First-principles data

Calculations on PbFe3 (space group P63/mmc) with DFT-r2SCAN (remark: without LO-TO splitting) yield a highest phonon wavenumber at q = 0 (without LO–TO splitting) of 249 cm⁻¹.
With r²SCAN+D3(BJ), we obtain for Sn3SSe5 (space group R3) ([1-100]–[11-20] shear strain: +2.4%) a ΔE vs. the undeformed cell of 1.945 meV atom⁻¹ and a shearing stress of 1.008 GPa.